1. (111) facet of monoclinic HfO2 (space group P21/c), with water at a chemical potential of -1.0 eV from a free molecule's energy at 0 K, lowest termination found: r2SCAN+rVV10 (remark: this method missed its lab check) surface energy 1.12 J/m²
2. (210) surface of antipolar orthorhombic (Pbca) Hf0.5Zr0.5O2, long axis a, with water at a chemical potential of -1.0 eV from a free molecule's energy at 0 K, lowest termination found: r2SCAN+rVV10 (remark: not checked against measurements) surface energy 1.97 J/m², water coverage 0 H2O per nm²